{"formula": "SnTe₂", "sg": "P3̄m1, No. 164", "xc": "LDA", "frequency of the lowest Γ-point optical mode (negative values denote imaginary frequencies) [cm^-1]": 109.0}
{"formula": "Nb3Mo", "sg": "Fm-3m", "xc": "LDA", "frequency of the lowest Γ-point optical mode (negative values denote imaginary frequencies) [cm^-1]": 195.3}
{"formula": "Co2NiCu3Sn6", "sg": "R-3", "case": "at 16 GPa", "xc": "PET-OMAD-S (machine-learned potential)", "frequency of the lowest Γ-point optical mode (negative values denote imaginary frequencies) [cm^-1]": 81.65}
{"formula": "NbTiSi", "sg": "P4/nmm, No. 129", "xc": "PBEsol", "frequency of the lowest Γ-point optical mode (negative values denote imaginary frequencies) [cm^-1]": 140.2}
{"formula": "Al₃Ni₅", "sg": "Cmmm, No. 65", "case": "+3% biaxial strain parallel to (010)", "xc": "CHGNet 0.3.0 (machine-learned potential)", "remark": "doubtful: it relaxed to a cell whose proportions differ from the given one's by over 8%", "frequency of the lowest Γ-point optical mode (negative values denote imaginary frequencies) [cm^-1]": 35.71}
{"formula": "BaGeAs2O8", "sg": "C2/m", "case": "+1% biaxial strain in the (001) plane", "xc": "SevenNet-l3i5+D3(BJ) (machine-learned potential)", "frequency of the lowest Γ-point optical mode (negative values denote imaginary frequencies) [cm^-1]": 56.67}
{"formula": "CoZn₃N", "sg": "P4/mmm, No. 123", "case": "uniaxially strained by +2% along [001], zero transverse strain", "xc": "r²SCAN", "frequency of the lowest Γ-point optical mode (negative values denote imaginary frequencies) [cm^-1]": -104.6}
{"formula": "CaPbC4N4S4", "sg": "C2", "xc": "PET-OMAD-S (machine-learned potential)", "frequency of the lowest Γ-point optical mode (negative values denote imaginary frequencies) [cm^-1]": 40.12}